Within rev-vdW-DF2, W2Mo2SeTe7 (Pm) (uniaxial strain ε = -1% along [010]) is found to have a strain-induced change in total energy of 1.051 meV per atom and a uniaxial normal stress (compression negative) of -1.325 GPa.
WO3 (Pm-3m) (+2% biaxial strain in the (001) plane) was studied in PBE, where its strain-induced change in total energy equals 20.09 meV per atom and its mean biaxial stress (tension positive) equals 11.57 GPa.